According to ωB97M-V//ωB97X-D3(BJ), the gas-phase dissociative electron attachment e⁻ + AsHPh → AsH⁻ + Ph (remark: not checked against measurements) has a thermodynamic energy threshold E$_{thr}$ at 0 K of 2.05 eV.